A N$_{\mathrm{O}}$ center in Ba$_2$CaC$_6$O$_6$N$_6$ (R$\bar{3}$) was studied in r²SCAN with HSE06 band edges, where its no. of unpaired electrons for defect charge +1 equals 2, its no. of unpaired electrons for defect charge 0 equals 1 and its no. of unpaired electrons for defect charge -1 equals 0.00. Within r²SCAN+rVV10 with HSE06 band edges, a F$_{\mathrm{S}}$ center in P-phase Cu$_2$MoS$_4$ is found to have a spectral width of the emission at T = 300 K (h⁺ capture, initial q = 0) of 0.20 eV. The (100) surface of CsFeCl4 (Pnma) (ending in Cl over Cs) was studied in r²SCAN+U+rVV10, where its occupied surface-state energy relative to the VBM equals 0.19 eV and its azimuthally averaged tensile surface stress equals 0.1 N/m. Within DD-RSH-CAM, interstitial Ta in wolframite-type ScTaO4 (P2/c) (remark: further charges may be stable) is found to have an E(3−/2−) - E$_{VBM}$ of 6.19 eV and an E$_{CBM}$ - E(3−/2−) of 0.89 eV. Within r²SCAN, a (100)-oriented surface of Mg-Ti-Al compound Mg$_3$Ti$_2$Al$_{18}$ (Fd$\bar{3}$m) (terminated by 4 Al over Al and, on the other side, terminated by 2 Al over MgAl$_4$) is found to have a surface energy averaged over both terminations of 1.28 J/m² and a mean tensile surface stress averaged over in-plane directions of 1.2 N/m. Within HSE, the (201) surface of Tl2CO3 (C2/m) (ending in Tl over O, from the bulk band edges) is found to have a VBM depth below vacuum of 5.91 eV. Within r²SCAN, a (100)-oriented surface of barium gadolinium palladium oxide (BaGd$_2$PdO$_5$) (P4/mbm) (terminated by Gd over 2 O) is found to have an occupied surface-state energy relative to the VBM of 0.16 eV and an azimuthally averaged tensile surface stress of 0.4 N/m. A Cl$_{\mathrm{i}}$ center in C (Fd$\bar{3}$m) was studied in HSE, where its E(0/+) - E$_{VBM}$ equals 2.02 eV, its donor ionization energy (0/+) equals 3.29 eV, its acceptor ionization energy (−/0) equals 3.02 eV and its E$_{CBM}$ - E(−/0) equals 2.28 eV. A Li$_{\mathrm{Zn}}$ center in zinc rhodium fluoride (ZnRhF$_5$) (C2/c) (at the allowed chemical potentials that minimize its formation energy) was studied in r²SCAN with HSE06 band edges (remark: further charges may be stable), where its formation energy at the VBM for charge state 0 equals -0.06 eV and its formation energy at the VBM for charge state -1 equals 1.33 eV. A (001)-oriented surface of mullite-type Bi$_2$Ga$_4$O$_9$ (terminated by half a plane of Bi$_2$O$_2$ over 2 O, from the bulk band edges) was studied in r²SCAN, where its VBM depth below vacuum equals 5.39 eV. Within r²SCAN+U, a (011)-oriented surface of Mn$_3$(BO$_3$)$_2$ (Pnnm) (terminated by O over MnO, from the bulk band edges) is found to have an electron affinity χ of 1.95 eV. Within r²SCAN, a (001)-oriented surface of gadolinium aluminum oxide (GdAlO$_3$) (Imma) (terminated by half a plane of O over O) is found to have a γ$_{surf}$ of 1.77 J/m². Within r²SCAN, a single Ni ↔ Pt site swap in Ni-Pt compound NiPt$_8$ (I4/mmm) (charge: 0) is found to have a ΔE for site exchange of a nearby atom pair of 0.12 eV. Within HSE, interstitial O in TmMoO4F (C2/m) (remark: 4f levels left out) is found to have an E(+/2+) - E$_{VBM}$ of 0.51 eV, an E$_{CBM}$ - E(+/2+) of 4.71 eV, an E(0/+) - E$_{VBM}$ of 1.27 eV, a donor ionization energy (0/+) of 3.95 eV, an E(2−/0) - E$_{VBM}$ of 3.21 eV and an E$_{CBM}$ - E(2−/0) of 2.01 eV. Within r²SCAN with HSE06 band edges, a S$_{\mathrm{i}}$ center in 10H-ZnS (at the allowed chemical potentials that minimize its formation energy) is found to have an E$_{form}$ (E$_F$ at midgap) of 2.13 eV. Within r²SCAN, a (001)-oriented surface of lanthanum rhodium nitride (La$_2$RhN$_3$) (Immm) (terminated by N over La) is found to have a work function of 2.95 eV.